Computed values

compound & symmetry & system & theory & remark & formation energy [eV] \\
\hline
hexagonal BaMg$_6$Zn$_4$ & P$\bar{6}$m2 & $\mathrm{Mg_{Zn}}^{×}$ (8-fold site), 33-atom simulation cell, with respect to the elemental phases & PET-OMAD-S (machine-learned potential) & - & 0.48 \\
Sn4SiGe5 & Cm & neutral Si-on-Ge antisite (site 5 of 5), 30-atom cell, from the pure elements & HSE06 & doubtful: it includes the strain energy of another functional's geometry & 0.18 \\
cubic MgTiIrRh & F$\bar{4}$3m & $\mathrm{Mg_{Ir}}^{×}$, 32-atom simulation cell, with respect to the elemental phases & MACE-MPA-0 (machine-learned potential) & - & 2.09 \\
monoclinic LaPtGe$_2$ & P2$_1$/m & $\mathrm{V_{La}}^{×}$, 32-atom simulation cell, with respect to the elemental phases & HSE06 & doubtful: it includes the strain energy of another functional's geometry & 4.92 \\
monoclinic Ga$_3$Al$_5$As$_8$ & Pm & $\mathrm{As_{Ga}}^{×}$ (site 2 of 3), 64-atom simulation cell, with respect to the elemental phases & MACE-MPA-0 (machine-learned potential) & - & 1.53 \\
Cs4AuBr3 & Cmmm & neutral Br-on-Au antisite, 32-atom cell, from the pure elements & r2SCAN+D3(BJ) & - & -3.89 \\
monoclinic BaNb$_2$O$_6$ & C2/m & $\mathrm{Ba_{i}}^{×}$, 27-atom simulation cell, with respect to the elemental phases & PBEsol & - & 0.17 \\
tetragonal MgZr$_4$Cu & P4/mmm & $\mathrm{V_{Cu}}^{×}$, 24-atom simulation cell, with respect to the elemental phases & PBEsol & - & 1.06 \\
tetragonal Mg$_6$RhAg & I4/mmm & $\mathrm{V_{Rh}}^{×}$, 72-atom simulation cell, with respect to the elemental phases & PBEsol & - & 1.31 \\
monoclinic Ru$_5$Rh$_4$Pt & Pm & $\mathrm{V_{Ru}}^{×}$ (site 3 of 5), 40-atom simulation cell, with respect to the elemental phases & PET-OMAD-S (machine-learned potential) & - & 2.16 \\
V2FePt6 & P-62m & neutral Pt-on-V antisite, 27-atom cell, from the pure elements & PBEsol & not the ground state & 1.21 \\
hexagonal CaY$_2$Ag$_6$ & P6/mmm & $\mathrm{H_{i}}^{×}$, 27-atom simulation cell, with respect to the elemental phases & r²SCAN & - & -0.15 \\
monoclinic SrInClBr$_2$ & P2$_1$/m & $\mathrm{V_{Cl}}^{×}$, 30-atom simulation cell, with respect to the elemental phases & r²SCAN & doubtful: a label or description may not fit the structure that was computed & 3.37 \\
MgSn2O3 & Pmmn & neutral Sn vacancy, 24-atom cell, from the pure elements & SevenNet-l3i5+D3(BJ) (machine-learned potential) & - & 1.99 \\
orthorhombic Cs$_2$Te$_3$ & Immm & $\mathrm{Cs_{i}}^{×}$, 35-atom host supercell, Cs-rich regime & PBEsol & - & 0.47 \\
tetragonal Rb$_2$ReFCl$_5$ & I4mm & $\mathrm{V_{F}}^{×}$, 36-atom simulation cell, with respect to the elemental phases & SevenNet-0 (machine-learned potential) & - & 3.13 \\
trigonal HfVS$_4$ & P$\bar{3}$m1 & neutral vanadium antisite on the Hf site, 36-atom simulation cell, with respect to the elemental phases & LDA & doubtful: it includes the strain energy of another functional's geometry & 2.70 \\
tetragonal InAl$_2$NAs$_2$ & I$\bar{4}$m2 & $\mathrm{V_{N}}^{×}$, 30-atom simulation cell, with respect to the elemental phases & PBEsol & - & 2.18 \\
tetragonal Sr$_2$Ag$_4$Zn$_3$In & P$\bar{4}$m2 & $\mathrm{V_{Zn}}^{×}$ (4-fold site), 30-atom simulation cell, with respect to the elemental phases & PBEsol & doubtful: it relaxed to a cell whose proportions differ from the given one's by over 8% & 0.81 \\
trigonal BaMgO$_2$ & P3$_1$21 & $\mathrm{V_{O}}^{×}$, 36-atom simulation cell, with respect to the elemental phases & mBEEF & doubtful: it includes the strain energy of another functional's geometry & 6.48 \\
monoclinic MgZn$_4$Se$_4$Te & Cm & $\mathrm{V_{Se}}^{×}$ (site 4 of 4), 30-atom simulation cell, with respect to the elemental phases & PBEsol & - & 3.55 \\
monoclinic Li$_4$Ca$_3$Si$_2$N$_6$ & C2/m & $\mathrm{Si_{Li}}^{×}$, 30-atom simulation cell, with respect to the elemental phases & r²SCAN & - & 4.16 \\
monoclinic LaZrTaN$_3$ & P2$_1$/m & $\mathrm{V_{La}}^{×}$, 24-atom simulation cell, with respect to the elemental phases & vdW-DF-cx & doubtful: it includes the strain energy of another functional's geometry & 4.48 \\
AuCu4 & Immm & neutral Cu vacancy (next to 4 Au and 8 Cu), 35-atom cell, Cu-rich & PET-OMAD-S (machine-learned potential) & - & 0.88 \\